DFT results

With LAK on r2SCAN geometries, we obtain for a Ga atom (bonded to 5 O; to 4 O without the defect; 3.21 Å from the defect) at an O vacancy holding two H (charge +2; as one H on metal and a hydroxyl; the missing O was bonded to 1 In, 1 Ga and 1 Zn; nearest metals Zn at 1.9 Å, In at 2.1 Å, Ga at 2.7 Å, Zn at 3.4 Å and Zn at 3.4 Å) in amorphous InGaZnO4 of low density (5.53 g/cm³) (remark: such values missed their lab check; a learned potential made the glass) a ⁷¹Ga QCC (C_Q) of 15.2 MHz. Calculations on a Ga atom (neighbours O at 1.80, 1.84 and 1.91 Å; H at 1.65 Å; nearest metal Zn at 3.15 Å; 1.65 Å from the defect) at an O vacancy holding one H (charge -1; as H on metal; the missing O was bonded to 2 In, 1 Ga and 1 Zn; nearest metals Ga at 2.0 Å, In at 2.2 Å, In at 2.2 Å, Zn at 2.3 Å and In at 3.4 Å) in amorphous In-Ga-Zn oxide (In:Ga:Zn = 5:1:3) with HSE06 on r2SCAN geometries (remark: such values missed their lab check; a learned potential made the glass; it may ionize in a larger cell; metals trap two of the electrons, and in HSE06 such forms are almost never as stable as charge +1) yield a ⁷¹Ga QCC (C_Q) of -21.6 MHz and a quadrupolar asymmetry parameter ηQ of 0.10. Calculations on a Ga atom (bonded to 5 O; 3.51 Å from the defect) at an O vacancy holding one H (charge +1; as H on metal; the missing O was bonded to 1 In and 3 Ga; nearest metals Ga at 2.0 Å, In at 2.3 Å, Ga at 2.4 Å, Ga at 2.9 Å and In at 3.6 Å) in amorphous indium gallium oxide with an atomic In:Ga ratio of 1:5 with LAK on r2SCAN geometries (remark: such values missed their lab check; a learned potential made the glass) yield a ⁷¹Ga QCC (C_Q) of 14.0 MHz. With LAK on r2SCAN geometries, we obtain for a Ga atom (bonded to 4 O; 3.15 Å from the defect) at interstitial H (charge -1; as H on metal; nearest metals Ga at 1.6 Å, Ga at 2.9 Å, Ga at 3.1 Å, In at 3.2 Å and In at 3.2 Å) in In-Ga-Zn oxide (amorphous, 1:4:1 metal atomic ratio) (remark: such values missed their lab check; a learned potential made the glass; usually not the lowest form at this charge; includes a lasting rearrangement of the glass) a ⁷¹Ga QCC (C_Q) of 10.9 MHz. Calculations on a Ga atom (bonded to 4 O at 1.80 to 1.89 Å) in amorphous gallium zinc oxide with an atomic Ga:Zn ratio of 5:1 (defect-free, melt-quenched sample 1) with r2SCAN with semicore states (remark: such values missed their lab check; a learned potential made the glass) yield a ⁷¹Ga QCC (C_Q) of 9.1 MHz. Calculations on a Ga atom (bonded to 5 O at 1.85 to 2.31 Å) in In-Ga-Zn oxide (amorphous, 4:2:3 metal atomic ratio) (defect-free, melt-quenched sample 6) with LAK on r2SCAN geometries (remark: such values missed their lab check; a learned potential made the glass) yield a ⁷¹Ga QCC (C_Q) of 17.0 MHz. Calculations on a Ga atom (bonded to 5 O at 1.83 to 2.15 Å) (the higher in coupling of 2 such) in a-Ga₂O₃ (defect-free, melt-quenched sample 2) with LAK on r2SCAN geometries (remark: such values missed their lab check; a learned potential made the glass; the sign means little, as η is near 1) yield a ⁷¹Ga QCC (C_Q) of 12.4 MHz. Calculations on a Ga atom (bonded to 4 O at 1.80 to 1.90 Å) in amorphous In-Ga-Zn oxide (In:Ga:Zn = 4:1:1) (defect-free, quenched sample 4) with r2SCAN with semicore states (remark: such values missed their lab check; a learned potential made the glass) yield a ⁷¹Ga QCC (C_Q) of -20.5 MHz. Calculations on a Ga atom (bonded to 5 O at 1.84 to 2.08 Å) (the higher in coupling of 2 such) in amorphous In-Ga-Zn oxide (In:Ga:Zn = 1:3:2) (defect-free, quenched sample 3) with LAK on r2SCAN geometries (remark: such values missed their lab check; a learned potential made the glass) yield a ⁷¹Ga QCC (C_Q) of -9.8 MHz. With r²SCAN, we obtain for a Ga atom (neighbours O at 1.80, 1.85, 1.85 and 1.93 Å; nearest metal In at 2.92 Å; 2.48 Å from the defect) at an O vacancy (charge +2; the missing O was bonded to 1 In and 2 Ga; nearest metals Ga at 2.1 Å, In at 2.4 Å, Ga at 2.5 Å, Ga at 3.2 Å and Ga at 3.4 Å) in amorphous In-Ga-Zn oxide (In:Ga:Zn = 1:2:1) (remark: such values missed their lab check; a learned potential made the glass) a ⁷¹Ga QCC (C_Q) of 22.8 MHz and a quadrupolar asymmetry parameter ηQ of 0.60. With r2SCAN with semicore states, we obtain for a Ga atom (bonded to 4 O at 1.84 to 1.90 Å) in amorphous gallium zinc oxide with an atomic Ga:Zn ratio of 1:1 (defect-free, melt-quenched sample 1) (remark: such values missed their lab check; a learned potential made the glass) a ⁷¹Ga QCC (C_Q) of 8.2 MHz. With LAK on r2SCAN geometries, we obtain for a Ga atom (bonded to 4 O; 2.41 Å from the defect) at interstitial H (charge +1; as a hydroxyl; nearest metals Ga at 2.4 Å, In at 2.5 Å, Zn at 2.6 Å, In at 2.6 Å and Zn at 3.0 Å) in In-Ga-Zn oxide (amorphous, 2:1:1 metal atomic ratio) (remark: such values missed their lab check; a learned potential made the glass) a ⁷¹Ga QCC (C_Q) of 10.8 MHz. With r²SCAN, we obtain for a Ga atom (bonded to 4 O; 3.05 Å from the defect) at interstitial H (charge -1; as a hydroxyl; nearest metals Zn at 2.4 Å, Zn at 2.6 Å, Zn at 2.6 Å, Ga at 2.7 Å and In at 2.7 Å) in amorphous In-Ga-Zn oxide (In:Ga:Zn = 1:1:4) (remark: such values missed their lab check; a learned potential made the glass; the structure isn't a minimum in HSE06; it may ionize in a larger cell; metals trap two of the electrons, and in HSE06 such forms are almost never as stable as charge +1) a ⁷¹Ga QCC (C_Q) of -15.9 MHz and a quadrupolar asymmetry parameter ηQ of 0.69. Calculations on a Ga atom (bonded to 4 O at 1.81 to 1.89 Å) (the highest in coupling of 3 such) in amorphous indium gallium oxide with an atomic In:Ga ratio of 1:2 (defect-free, melt-quenched sample 2) with r²SCAN (remark: such values missed their lab check; a learned potential made the glass; the sign means little, as η is near 1) yield a ⁷¹Ga QCC (C_Q) of -10.5 MHz and a quadrupolar asymmetry parameter ηQ of 0.99. Calculations on a Ga atom (bonded to 4 O at 1.81 to 1.88 Å) in In-Ga-Zn oxide (amorphous, 1:1:2 metal atomic ratio) (defect-free, melt-quenched sample 2) with HSE06 on r2SCAN geometries (remark: such values missed their lab check; a learned potential made the glass) yield a ⁷¹Ga QCC (C_Q) of -18.7 MHz. With r²SCAN, we obtain for a Ga atom (bonded to 4 O; 3.97 Å from the defect) at interstitial H (charge -1; as H on metal; nearest metals Ga at 1.6 Å, In at 2.5 Å, Zn at 3.3 Å, Zn at 3.3 Å and In at 3.3 Å) in amorphous In-Ga-Zn oxide (In:Ga:Zn = 2:2:1) (remark: such values missed their lab check; a learned potential made the glass; usually not the lowest form at this charge) a ⁷¹Ga QCC (C_Q) of -16.9 MHz and a quadrupolar asymmetry parameter ηQ of 0.42. With r²SCAN, we obtain for a Ga atom (bonded to 4 O at 1.81 to 1.88 Å) in amorphous In-Ga oxide (In:Ga = 1:1) (defect-free, quenched sample 3) (remark: such values missed their lab check; a learned potential made the glass) a ⁷¹Ga QCC (C_Q) of 10.0 MHz and a quadrupolar asymmetry parameter ηQ of 0.86.